AcScTeO6 (space group P312, trigonal), (11-20)-oriented surface, slab thickness = 5.4 Å / r2SCAN / ionization energy 6.8 eV